crystal	case	method	remark	mixing energy relative to isostructural HfS2 and HfSe2 sheets [meV per atom]
ordered HfSe1.25S0.75	2D sheet	GGA-PBE	doubtful: the cell and its end members may not have kept one structure	1.029
ordered HfSe1.5S0.5	2D sheet	GGA-PBE	-	0.267